First-principles data

* BiNbSe4 in #187: DFT (PBE) density of states within about 0.2 eV of the Fermi level 0.848 states/eV per atom
* ordered Nb0.5Ta0.5Co3 in #123: r2SCAN meta-GGA density of states within about 0.2 eV of the Fermi level 0.687 states/eV per atom